| crystal | case | theory | remark | result |
|---|---|---|---|---|
| InGaZnO4 (amorphous, low density, 5.53 g/cm³) | O atom (bonded to 2 Ga; 2.30 Å from the defect) at an O vacancy holding two H (charge +2; as one H on metal and a hydroxyl; the missing O was bonded to 2 In and 2 Zn; nearest metals In at 1.9 Å, In at 2.1 Å, Zn at 2.4 Å, Zn at 3.1 Å and Ga at 3.6 Å) | r2SCAN meta-GGA | such values missed their lab check; a learned potential made the glass | ¹⁷O quadrupole coupling constant (C_Q) -5.98 MHz; quadrupole asymmetry parameter η 0.69 |
| amorphous In-Ga-Zn-O (In:Ga:Zn = 2:2:1) | O atom (bonded to 2 In and 1 Ga; 1.82 Å from the defect) at interstitial H (charge +1; as a hydroxyl; nearest metals In at 2.4 Å, In at 2.6 Å, Ga at 2.7 Å, In at 3.1 Å and In at 3.3 Å) | LAK on r²SCAN geometries | such values missed their lab check; a learned potential made the glass; includes a lasting rearrangement of the glass | ¹⁷O quadrupole coupling constant (C_Q) 4.45 MHz |